- CaHgC₂O₆ [R3̄]: r²SCAN dNN(C–O) 1.29 angstrom, dNN(Ca–O) 2.34 angstrom, dNN(Hg–O) 2.39 angstrom
- AlAg₃Te₃ [P2₁/c]: r2SCAN+rVV10 dNN(Al–Te) 2.59 angstrom, dNN(Ag–Te) 2.75 angstrom
- CaPt3B [P-6m2]: r²SCAN dNN(Pt–B) 2.19 angstrom, shortest Ca–Ca distance 3.00 angstrom
- La6CuGa5 [Cmmm]: r²SCAN dNN(La–Ga) 3.21 angstrom, dNN(La–Cu) 3.22 angstrom